Computed values

## ordered W0.5Mo0.5O3 [P21], +2.25% uniaxial strain along [100], other dimensions held
PBEsol results
remark: doubtful: a control may not isolate what it is meant to, or may not be quite as described
hole effective mass (harmonic mean over directions): 1.747 mₑ
strain energy: 2.541 meV atom⁻¹
uniaxial stress (tension positive): 2.869 GPa

## LaYSc2O6 [Cm], +2.25% uniaxial strain along [100], other dimensions held
PBEsol results
hole effective mass (harmonic mean over directions): 2.243 mₑ
strain energy: 3.529 meV atom⁻¹
uniaxial stress (tension positive): 4.108 GPa

## InScZnO4 [R3m], +1.6% biaxial strain in the (11-20) plane, other dimensions held
PBE results
hole effective mass (harmonic mean over directions): 1.912 mₑ

## cotunnite HfO2 [Pnma], at 4.5 GPa
rSCAN results
hole effective mass (harmonic mean over directions): 1.030 mₑ